First-principles data

r2SCAN ΔSCF on r2SCAN+rVV10 geometries run on OH-terminated m-HfO2(001) (7.6 bridging OH nm⁻²), F atom (in F5Mo; bonded to Mo, and to Hf of the surface) of reacted MoF6 (split into F5MoO (with O from the slab, on Hf) and F (on Hf)), at a coverage of 0.95/nm² (remark: not checked against measurements; other products may be lower) finished: chemical shift ΔEb of the fluorine 1s binding energy relative to fluorine bonded to molybdenum in MoF6 vapour = -3.22 eV, F 1s BE shift, initial-state part (reference: F bonded to Mo in gas-phase MoF6) = -2.46 eV, final-state relaxation contribution to the F 1s chemical shift from fluorine bonded to molybdenum in the free MoF6 molecule = -0.76 eV
r2SCAN+rVV10//rev-vdW-DF2 run on the reaction Al(C2H5)(dmap)* → Al(dmap)* + C2H5* on Al-terminated Ni2Al3(10-11), dmap: 1-dimethylamino-2-propoxide (remark: this method puts whole depositions too far uphill) finished: reaction energy E_rxn, non-interacting separate adsorbates = -0.07 eV
r2SCAN+rVV10 on rev-vdW-DF2 geometries run on bare Al(111) surface, ordered monolayer of the thiol C6H6S (R-SH → RS* + ½ H2, R = phenyl) (remark: not checked against measurements; a thicker slab binds a little more weakly; a small difference, which magnifies errors) finished: incremental reaction energy per added molecule (3.63 → 4.15 nm⁻², negative if exothermic) = -1.2 eV, incremental reaction energy per added molecule (4.15 → 4.84 nm⁻², negative if exothermic) = -0.9 eV
ωB97M-V//r2SCAN+rVV10 run on dimethylaminotrimethylsilane adsorbed on the bare (110) surface of InAs, undissociated, 0.64 molecules/nm² (remark: the same calculation in r2SCAN+rVV10 missed its lab check) finished: adsorption energy E_ads (negative = exothermic) = -1.26 eV
DFT-r2SCAN run on amorphous mixed oxide of indium, gallium and zinc in the atomic proportions 10:1:1, O atom (bonded to 4 In; 2.35 Å from the defect) at interstitial H (charge -1; as a hydroxyl; nearest metals In at 2.4 Å, In at 2.5 Å, In at 2.7 Å, In at 2.9 Å and Ga at 3.2 Å) (remark: such values missed their lab check; a learned potential made the glass; it may ionize in a larger cell; metals trap two of the electrons, and in HSE06 such forms are almost never as stable as charge +1; includes a lasting rearrangement of the glass) finished: ¹⁷O quadrupolar coupling constant C_Q = 1.74 MHz, EFG asymmetry parameter η = 0.50
r2SCAN+rVV10 run on perovskite SrZrO3 with 1 La_Sr and 1 Li_Sr substitutions in 8 formula units, lowest in energy of the configurations tested, no applied stress, space group Pm, referred to pseudocubic axes a ≤ b ≤ c (remark: not checked against measurements; the cell is polar, so this may be a frozen ferroelectric's response; includes local shifts around the defects) finished: ionic contribution to the polarization based on formal charges = 12.3 μC/cm²
DD-PBE0 on HSE06 geometries run on 4H-silicon carbide, Mg–Sc complex (Mg_Si–Sc_Si), 4H host, one h and one k site of the Si sublattice, 0 charge state, spin-3/2, near-Cs symmetry (remark: the ground state is unsure) finished: sum of C atomic spin populations = 2.70 electrons, sum of Mg atomic spin populations = 0.13 electrons, sum of Sc atomic spin populations = 0.07 electrons, sum of Si atomic spin populations = 0.10 electrons
DFT-r2SCAN run on amorphous mixed oxide of indium, gallium and zinc in the atomic proportions 1:1:2, In atom (neighbours O at 2.10, 2.12, 2.23, 2.24 and 2.26 Å; nearest metal Ga at 3.11 Å; 1.98 Å from the defect) at an O vacancy with one H 3.6 Å away (charge 0; as H on metal; the missing O was bonded to 1 In, 1 Ga and 2 Zn; the metals nearest to the vacant site are In at 2.0 Å, In at 2.0 Å, Zn at 2.1 Å, Ga at 2.6 Å and Zn at 3.3 Å) (remark: not checked against measurements; a learned potential made the glass; it may ionize in a larger cell; this method's Ga and In couplings were 30 to 70% too small in two measured radicals; the isotropic part lacks core polarization; this form is never the stable one in HSE06) finished: ¹¹⁵In hyperfine tensor average (Axx + Ayy + Azz)/3 = 1349 MHz, principal ¹¹⁵In hyperfine coupling constant of least magnitude = 1310 MHz, principal value of A(¹¹⁵In) with the second-largest magnitude = 1318 MHz, largest-magnitude principal value of the ¹¹⁵In hyperfine tensor = 1419 MHz